Compound & System & Theory & Remark & Activation barrier relative to the adsorbed reactant [eV] & Transition-state energy referenced to the vapor-phase reactant [eV] \\
\hline
reaction Ru(C2H5)Cp(CO)2* → Ru(C2H5)Cp(CO)* + CO* on Ru(10-15) precovered with 1.8 (Cp) per nm² & supercell area of 1.69 nm² & RPBE//rev-vdW-DF2 & - & 0.08 & -0.46 \\
CH$_2$CHCHCH$_2$(ads) → CH$_2$CHCHCH(ads) + H(ads) on Al-terminated Ni$_2$Al$_3$(10$\bar{1}$1) & - & r2SCAN+rVV10//rev-vdW-DF2 & the same calculation in rev-vdW-DF2 missed its lab check & 2.02 & -0.76 \\